Simulation summary

Crystal & Space group & Functional & Remark & ΔH$_{f}$ [eV/atom] \\
\hline
AgIrCuAl3 & P2/m & r2SCAN & - & -0.3 \\
orthorhombic ordered Cs$_{0.75}$K$_{0.25}$I & Cmmm & r2SCAN & - & -1.9 \\
tetragonal lanthanum tantalate & I4$_{1}$/a & WC & doubtful: it includes the strain energy of another functional's geometry & -3.4 \\
tetragonal Sc$_{2}$Au$_{2}$CuZnAl$_{2}$ & P$\bar{4}$m2 & WC & doubtful: it includes the strain energy of another functional's geometry & -0.6 \\
rhombohedral BaSrLaRuO$_{6}$ & R3 & PBEsol & not the ground state & -2.4 \\
Al4N3Sb & Pm & PET-OMat-S (machine-learned potential) & - & -0.7 \\
Pb5S2Se2Te & R3m & PET-OMat-S (machine-learned potential) & - & -0.5 \\
trigonal Co$_{2}$Sn$_{2}$Ge & P$\bar{3}$m1 & r2SCAN & - & 0.2 \\
triclinic AuCuInGaTe$_{2}$Se$_{2}$ & P1 & WC & doubtful: it includes the strain energy of another functional's geometry & -0.3 \\
tetragonal BaLaIn$_{2}$ & P4/mmm & PBEsol & - & -0.5 \\
orthorhombic ordered Al$_{1.5}$Ga$_{0.5}$NAs & Cmm2 & LDA & doubtful: it includes the strain energy of another functional's geometry & -0.6 \\
Cu3BiTe4 & C2/m & r²SCAN+SOC & doubtful: it includes the strain energy of another functional's geometry & 0.0 \\
monoclinic ordered BeZn$_{0.5}$Cd$_{0.5}$Te$_{2}$ & Pm & r2SCAN & - & -0.5 \\
tetragonal W$_{2}$IrPt & P4/mmm & r²SCAN+SOC & - & -0.2 \\
Ba4Te3O & Pm-3m & PBEsol & - & -1.7 \\
triclinic ordered Al$_{0.5}$Ga$_{0.5}$P$_{0.25}$As$_{0.5}$Sb$_{0.25}$ & P1 & PBEsol & - & -0.3 \\
Sr2SCl2 & P-3m1 & r²SCAN+D3(BJ) & doubtful: it relaxed to a cell whose proportions differ from the given one's by over 8% & -2.7 \\
monoclinic BaFeSO & P2$_{1}$/m & r²SCAN+rVV10 & doubtful: it includes the strain energy of another functional's geometry & -1.9 \\
trigonal TiV$_{2}$SiC$_{4}$ & P3m1 & LDA & doubtful: it includes the strain energy of another functional's geometry & 0.1 \\
orthorhombic ordered Sr$_{0.5}$Ca$_{0.5}$Mg$_{2}$InSn & Amm2 & PBEsol & - & -0.4 \\
cubic ordered HgTe$_{0.75}$Se$_{0.25}$ & P$\bar{4}$3m & HSE06 & - & -0.3 \\
orthorhombic ordered Cd$_{0.25}$Hg$_{0.5}$Zn$_{0.25}$Te & Pmm2 & PBEsol+D3 & - & -0.2 \\
trigonal MoVS$_{2}$Se$_{2}$ & P3m1 & r²SCAN+D3(BJ) & - & -0.9 \\
CaPt3ZnAl & P2/m & r²SCAN+rVV10 & - & -0.9 \\
hexagonal Ru$_{2}$Rh & P$\bar{6}$m2 & HSE06 & - & 0.0 \\
Ga2SiTe & I-42d & PBEsol+D3 & - & -0.1 \\
monoclinic Al$_{3}$GaN$_{2}$AsP & Cm & PET-OMat-S (machine-learned potential) & - & -0.6 \\
MAX-phase niobium gallium carbide & - & rVV10 & - & -0.5 \\
RhCu2In & I-4m2 & MACE-MPA-0 (machine-learned potential) & - & -0.1 \\
monoclinic Au$_{2}$AgIn & C2/m & PBEsol & - & -0.1 \\
AgBSe2 & Cc & PET-MAD-S 1.6 (machine-learned potential) & - & -0.1 \\
rhombohedral In$_{5}$AlP$_{6}$ & R3 & SevenNet-0 (machine-learned potential) & - & -0.3 \\